Ni₃Sn₄ (#12), (001) slab, 5.1 Å slab by PET-OMat-S (machine-learned potential) => surface energy per unit area 0.80 J m⁻²
zirconium oxide (#29), (100) slab, 7.9 Å slab by rigid-ion Morse (force field) => surface energy per unit area 2.10 J m⁻² [measured: ZrO2 (monoclinic, P21/c): mean surface energy = 1.9 J/m² (surface enthalpy, derived from calorimetric data)]
ordered Mg₀.₅Zn₀.₅Se (#166), (101̄0) slab, 7.7 Å slab by DFT-PBEsol => surface energy per unit area 0.68 J m⁻²
bcc molybdenum, (111) slab, 9.9 Å slab by DFT-PBE (remark: doubtful: it includes the strain energy of another functional's geometry) => surface energy per unit area 3.00 J m⁻² [measured: Mo (Im-3m): mean surface energy = 2.6 J/m²]
wurtzite ZnS (P63mc), (10-10) surface, 6.6 Å film by WC (remark: doubtful: it includes the strain energy of another functional's geometry) => surface energy per unit area 0.46 J m⁻²
diruthenium phosphide (#225), (111) slab, 6.3 Å slab by DFT-PBEsol => surface energy per unit area 2.08 J m⁻²
zinc-blende gallium antimonide (#216), (110) slab, 17.6 Å slab by PW91 (remark: doubtful: it includes the strain energy of another functional's geometry) => surface energy per unit area 0.48 J m⁻²
Rh (Fm-3m), (110) surface, 13.4 Å film by DFT (LDA) (remark: doubtful: it includes the strain energy of another functional's geometry) => surface energy per unit area 3.10 J m⁻²